First-principles data

| compound | symmetry | functional | Neel temperature [K] | maximum spin wave speed c$_{max}$ [km s⁻¹] | spin-wave velocity along the slowest direction [km s⁻¹] |
|---|---|---|---|---|---|
| In$_2$ScY | Pmmm, No. 47 | r²SCAN | 164 | 44 | 24 |